With HISS, we obtain for C on O's site next to interstitial H in monoclinic HfO2 (P21/c) (on the O site with 3 Hf neighbours at a mean 2.08 Å, net spin 0 μB at charge +3 and 1 μB at charge +2, in a metastable form at charge +3) (remark: it has rearranged away from the named sites; one charge is never the lowest (negative U); one vibration describes it poorly; from an extrapolated curve; such values missed their lab check) a S_HR in charge state +2, from the geometry of charge state +3 of 100.